First-principles data

We ran DD-RSH-CAM on a Li_Si center in zinc-blende GeSi [F-43m] and found that its nearest-neighbor Li-Ge distance (charge state -2) is 2.31 Å and its Li dopant offset from the lattice site at q = -2 is 0.26 Å.